Si$_3$P$_4$ (space group P31c) by r2SCAN+D3(BJ)-ATM (remark: doubtful) → mean high-frequency relative permittivity 11.39, n$_{avg}$ (long-wavelength limit, mean over directions) 3.375
Na2TiWN4 (space group I-4) by HSE → average volume per atom 15 Å3/atom
WTa$_3$C$_4$ (space group Amm2) by r²SCAN → electronic density of states near the Fermi level (within about 0.2 eV) 0.437 states/eV per atom
Hf$_4$NbMoC$_6$ (space group C2/m) by GGA-PBEsol → bulk modulus B 279 GPa
Sc$_2$S$_2$Te (space group Immm), +4.5% biaxial strain in the (100) plane, other dimensions held by GGA-PBEsol → strain energy per atom 35.74 meV/atom, average in-plane normal stress (+ tensile, − compressive) 4.988 GPa
AgAuCuVTe4 (space group P222) by OFR2 → electron effective mass 1.51 m_e
CdY2ScN (space group P4/mmm) by GGA-PBEsol → softest optical mode frequency at q = 0 (negative if unstable) 102.0 cm⁻¹
Sc$_2$Te$_2$Se (space group Cc), +4.5% shear strain between [010] and [001] by PET-OMat-S (machine-learned potential) (remark: without LO-TO splitting) → maximum zone-center phonon frequency (no LO-TO splitting) 265 cm⁻¹